Within GGA-PBEsol, the band of the O-C stretch of CH2 bonded to C and O (mixed with the C-C stretch of CH3 bonded to C; the 3rd highest in wavenumber of 3 such; one mode per cell) at the reacting site after the step O-H* + Hf(OEt)4 → O-Hf(OEt)3* + EtOH on α-cristobalite SiO₂(101) surface with 4.9 single silanol groups per nm² (cell area 1.6 nm²) (remark: not checked against measurements; the product may have lower forms; rough, from few k-points) is found to have a sum of the two in-plane components of the infrared intensity per cell of 160 km/mol.
The band of the umbrella of CH3 bonded to N (mixed with the antisymmetric deformation of CH3 bonded to N; 3 modes per cell) at the reacting site after the step Si-H* + Hf(NEtMe)4 → Si-Hf(NEtMe)3* + HNEtMe on H/Si(111) at 1 ML coverage (one H atop each surface Si) (cell area 1.2 nm²) was studied in r²SCAN+rVV10 (remark: not checked against measurements; the product may have lower forms), where its out-of-plane IR intensity per cell equals 0.3 km/mol.
Within r²SCAN+rVV10, the band of the O-H stretch of OH bonded to three La (the higher in wavenumber of 2 such; one mode per cell) at the reacting site before the step O-H* + O-HfCl3* → (O)2HfCl2* + HCl (earlier: HfCl4 binds at O-H and loses Cl as HCl) on (0001)-oriented hexagonal La₂O₃ with a hydroxylated surface (OH coverage: 10.0 nm⁻²) (cell area 1.2 nm²) (remark: not checked against measurements; one of several forms of this termination) is found to have an out-of-plane IR intensity per cell of 11 km/mol.
Within GGA-PBEsol, the band of the O-H stretch of OH bonded to Ga and In (one mode per cell) at the reacting site after the step O-H* + AlMe3 → O-AlMe2* + CH4 on a-InGaZnO₄ surface at a coverage of 6.9 OH/nm² (cell area 1.2 nm²) (remark: not checked against measurements; one small patch, and a learned potential made the glass; the product may have lower forms) is found to have an out-of-plane IR intensity per cell of 25 km/mol.
Within r²SCAN+rVV10, the band of the rock of CH3 bonded to N (mixed with the antisymmetric N-C stretch of CH3 bonded to N; the 3rd highest in wavenumber of 3 such; 6 modes per cell) at the reacting site after the step Ge-H* + Hf(NMe2)4 → Ge-Hf(NMe2)3* + HNMe2 on Ge(111), with one H on each top Ge atom (1.2 nm² cell) (remark: not checked against measurements; the product may have lower forms) is found to have an out-of-plane IR intensity per cell of 0.8 km/mol.
Within r²SCAN+rVV10, the band of the wag of H bonded to Ru and Si (the lower in wavenumber of 2 such; one mode per cell) at the reacting site before the step SiH3* → SiH2* + H* (earlier: SiH4 dissociates at its bond to H) on clean (0001) surface of ruthenium (cell area 1.0 nm²) (remark: not checked against measurements; other bonds also changed, which the equation doesn't show) is found to have an out-of-plane IR intensity per cell of 0.2 km/mol.
Within r²SCAN+rVV10, the band of the Hf-N stretch of N bonded to two C and Hf (mixed with the rock of CH3 bonded to N; one mode per cell) at the reacting site after the step Hf(NMe2)4 → Hf(NMe2)3* + NMe2* on clean GaN(10-10) (cell area 1.0 nm²) (remark: not checked against measurements; the product may have lower forms) is found to have an out-of-plane IR intensity per cell of 19 km/mol.
The band of the N-H stretch of weakly hydrogen-bonded NH bonded to two Si (one mode per cell) at the reacting site after the step N-H* + SiHCl3 → N-SiHCl2* + HCl on β-Si3N4(0001) with 6.0 NH2 and 6.0 NH per nm² (1.5 nm² cell) was studied in GGA-PBEsol (remark: not checked against measurements; the product may have lower forms), where its out-of-plane IR intensity per cell equals 19 km/mol.
Within r²SCAN+rVV10, the band of the symmetric Zr-O stretch of OH bonded to Hf and two Zr (one mode per cell) at the reacting site after the step O-H* + HfCl4 → O-HfCl3* + HCl on (001) facet of monoclinic ZrO₂ hydroxylated to 7.5 bridging OH sites per nm² (cell area 1.1 nm²) (remark: not checked against measurements; the product may have lower forms; less sure, as it couples to atoms that were held) is found to have an out-of-plane IR intensity per cell of 9.6 km/mol.
The band of the rock of CH3 bonded to Al (mixed with the bend of OH bonded to two Al; the lower in wavenumber of 2 such; one mode per cell) at the reacting site after the step O-SiMe3* + AlMe3 → O-AlMe2* + SiMe4 (earlier: SiMe3(NMe2) binds at O-H and loses NMe2 as HNMe2) on OH-terminated α-Al₂O₃(0001) with 15.3 bridging OH nm⁻² (cell area 1.4 nm²) was studied in r²SCAN+rVV10 (remark: not checked against measurements; the product may have lower forms; less sure, as it couples to atoms that were held), where its out-of-plane IR intensity per cell equals 9.6 km/mol.
Within rev-vdW-DF2, the band of the bend of OH bonded to two Hf (the 4th highest in wavenumber of 4 such; one mode per cell) at the reacting site before the step O-H* + O-MoO2Cl* → (O)2MoO2* + HCl (earlier: MoO2Cl2 binds at O-H and loses Cl as HCl) on hydroxyl-terminated monoclinic HfO₂(-111) with 2.3 terminal and 2.3 bridged OH per nm² (cell area 1.3 nm²) (remark: not checked against measurements; other bonds also changed, which the equation doesn't show; less sure, as it couples to atoms that were held) is found to have an out-of-plane IR intensity per cell of 11 km/mol.
Within r²SCAN+rVV10, the band of the antisymmetric C-H stretch of CH3 bonded to N (the higher in wavenumber of 2 such; 5 modes per cell) at the reacting site after the step O-H* + Hf(NMe2)4 → O-Hf(NMe2)3* + HNMe2 on AlN(10-10), with one OH on each top Al and one H on each top N (0.9 nm² cell) (remark: not checked against measurements; noisy force constants; the product may have lower forms) is found to have an out-of-plane IR intensity per cell of 22 km/mol.
The band of the symmetric W-O stretch of O bonded to Mo and three W (one mode per cell) at the reacting site after the step MoO2Cl* → MoO2* + Cl* (earlier: MoO2Cl2 dissociates at its bond to Cl) on bare W(110) (1.1 nm² cell) was studied in rev-vdW-DF2 (remark: not checked against measurements; other bonds also changed, which the equation doesn't show; the product may have lower forms), where its out-of-plane IR intensity per cell equals 1.1 km/mol.